DFT results

With MS2, we obtain for Rb4HCl3 (Imma) (remark: doubtful: it includes the strain energy of another functional's geometry) an energy relative to the P4/mmm order of -1.671 meV/atom.
With PBE, we obtain for MgCuF4 (Cmmm) an energy of formation of -2.49 eV/atom.